trigonal LaHfSbO6(11-20) surface in P312, 10.8 Å film by DFT-PBEsol -> theoretical band gap 2.71 eV
La3Pt3P2, (001)-oriented film, about 8 Å thick (on the ordered crystal's own axes), with Ag for the outermost Pt by hybrid DFT (HSE06) -> theoretical band gap 0.00 eV
trigonal CaZn2P2(10-11) surface in P-3m1, 6.1 Å film by vdW-DF2 -> theoretical band gap 1.26 eV
As3SbSe2Te4 in Cm by B1WC (remark: doubtful: the cell's symmetry or starting geometry may have kept it from a lower structure) -> theoretical band gap 0.62 eV